Simulation summary

Crystal & Symmetry & System & Method & Theoretical largest spacing between adjacent energy levels near the Fermi level [eV] & net spin magnetisation per cell [μB] & Maximum local spin moment [μB] \\
\hline
tetragonal sodium tetrathiotantalate & I$\bar{4}$2m & Ca substituting for Na (site 1 of 2), 1 in every 15 substituted & HSE & 3.428 & 1 & 0.167 \\